boron arsenide (F4̄3m, no. 216), (111)[112̄] shear loading, all other σij = 0; DFT (r2SCAN); separation of the boron–arsenic neighbours most extended by the load when sheared to 38.5% strain: 2.198 angstrom; separation of the boron–arsenic neighbours most extended by the load when sheared to 42% strain: 2.219 angstrom; separation of the boron–arsenic neighbours most extended by the load when sheared to 45.5% strain: 2.241 angstrom; separation of the boron–arsenic neighbours most extended by the load when sheared to 49% strain: 2.270 angstrom